transition-state theory on RPBE//r2SCAN+rVV10 gives the reaction O-H* + SiCl4 → O-SiCl3* + HCl (first ligand exchange) on Ge(100)-(2×1) with 0.5 ML OH and 0.5 ML H, one of each per dimer, every OH on the same side of the dimer row (1.28 nm² cell) (remark: r2SCAN+rVV10 missed its lab check on barriers; this method's largest rise lies between other states) a log rate (base 10, s⁻¹ per free site) with the gas at 1 Torr as the initial state, at 100 °C of -13.9, a log rate (base 10, s⁻¹ per free site) with the gas at 1 Torr as the initial state, at 200 °C of -10.7, a log rate (base 10, s⁻¹ per free site) with the gas at 1 Torr as the initial state, at 300 °C of -8.7 and a log rate (base 10, s⁻¹ per free site) with the gas at 1 Torr as the initial state, at 400 °C of -7.2. transition-state theory on RPBE//r2SCAN+rVV10 predicts that the reaction O-Sn(tBu)(NMe2)2* + H2O → O-Sn(tBu)(NMe2)(OH)* + HNMe2 (co-reactant's ligand exchange; following O-H* + Sn(tBu)(NMe2)3 → O-Sn(tBu)(NMe2)2* + HNMe2; the grafted Sn is bonded to one O of the surface) on α-cristobalite SiO₂(101) slab with 4.9 single Si–OH groups per square nanometer of surface (1.63 nm² cell) (remark: r2SCAN+rVV10 missed its lab check on barriers) has a lg(r/s⁻¹) per vacant site for reaction from the gas phase at 100 °C and 1 Torr of -0.1, a lg(r/s⁻¹) per vacant site for reaction from the gas phase at 200 °C and 1 Torr of 0.2, a lg(r/s⁻¹) per vacant site for reaction from the gas phase at 300 °C and 1 Torr of 0.5, a lg(r/s⁻¹) per vacant site for reaction from the gas phase at 400 °C and 1 Torr of 0.7, a log10(k/s⁻¹) from the adsorbed state at 100 °C of 7.1 and a log10(k/s⁻¹) from the adsorbed state at 200 °C of 8.1. transition-state theory on HSE06-D3(BJ)//r2SCAN+rVV10 with a ωB97M-V cluster correction gives the etch step (*Si)2(*SiI)SiI + MeOH(g) → (*Si)2(*SiI)Si(OCH3) + HI(g) (MeOH replacing I) on I-Si(100) surface (2×1, 1 I on each dimer atom) (1.18 nm² cell) (remark: r2SCAN+rVV10 missed its lab check on barriers; includes the strain of a crowded layer) a log10 of the rate of passage through the TS in s⁻¹ per free site from the gas-phase reactant at 1 Torr and 25 °C of -23.0, a log10 of the rate of passage through the TS in s⁻¹ per free site from the gas-phase reactant at 1 Torr and 250 °C of -13.0, a log10 of the rate of passage through the TS in s⁻¹ per free site from the gas-phase reactant at 1 Torr and 600 °C of -7.5, a log10(k/s⁻¹) for barrier crossing from the adsorbed state at 25 °C of -16.9 and a log10(k/s⁻¹) for barrier crossing from the adsorbed state at 250 °C of -5.6.